Calculated properties

With transition-state theory on r²SCAN+rVV10, we obtain for bis(ethylcyclopentadienyl)ruthenium adsorbed on a full inhibitor layer of iodoethane (bound by EtI → C2H4* + I* + ½ H2; 2.5 per nm²), less one molecule per cell, on Ru (0001), bare (1.57 nm² cell) (remark: not checked against measurements; with estimated vibrations) an E$_a$(molecular desorption, 250 °C) in the Arrhenius rate law of 1.60 eV, a log10 of the prefactor of molecular desorption in s⁻¹ at 250 °C of 18.5, a lg(k$_{des}$/s⁻¹), molecular desorption, T = 150 °C of -0.6, a lg(k$_{des}$/s⁻¹), molecular desorption, T = 250 °C of 3.1 and a lg(k$_{des}$/s⁻¹), molecular desorption, T = 350 °C of 5.5.
With transition-state theory on ωB97M-V//r²SCAN+rVV10, we obtain for MoO2Cl2 adsorbed on a full inhibitor layer of 1,2,4-triazole (bound by triazole + OH* → C2H2N3* + H2O; 2.7 per nm²), less one molecule per cell, on amorphous Al2O3 with 7.2 OH per nm² (1.11 nm² cell) (remark: not checked against measurements; one patch of a glass that a learned potential made; the slab has a lower form; with estimated vibrations) an E$_a$(molecular desorption, 400 °C) in the Arrhenius rate law of 1.42 eV, a lg(k$_{des}$/s⁻¹), molecular desorption, T = 250 °C of 3.3, a lg(k$_{des}$/s⁻¹), molecular desorption, T = 400 °C of 6.4 and a lg(k$_{des}$/s⁻¹), molecular desorption, T = 550 °C of 8.3.
Calculations on tetrakis(tert-butoxo)hafnium adsorbed on a full inhibitor layer of aniline (bound by aniline + OH* → C6H6N* + H2O; 4.2 per nm²) on non-crystalline HfO$_2$ with 6.7 surface OH groups per square nanometer (1.19 nm² cell) with transition-state theory on ωB97M-V//r²SCAN+rVV10 (remark: not checked against measurements; crowded by its periodic images; one patch of a glass that a learned potential made; with estimated vibrations) yield an E$_a$(molecular desorption, 250 °C) in the Arrhenius rate law of 1.09 eV, a lg(k$_{des}$/s⁻¹), molecular desorption, T = 150 °C of 7.8, a lg(k$_{des}$/s⁻¹), molecular desorption, T = 250 °C of 10.3 and a lg(k$_{des}$/s⁻¹), molecular desorption, T = 350 °C of 12.0.
Calculations on bis(cyclopentadienyl)dimethylhafnium adsorbed on a full inhibitor layer of acetylacetone (enol) (bound by Hacac → C5H7O2* + ½ H2; 2.7 per nm²) on W (110), bare (1.48 nm² cell) with transition-state theory on r²SCAN+rVV10 (remark: not checked against measurements; with estimated vibrations) yield an E$_a$(molecular desorption, 250 °C) in the Arrhenius rate law of 0.57 eV, a log10 of the prefactor of molecular desorption in s⁻¹ at 250 °C of 17.8, a lg(k$_{des}$/s⁻¹), molecular desorption, T = 150 °C of 11.0 and a lg(k$_{des}$/s⁻¹), molecular desorption, T = 250 °C of 12.3.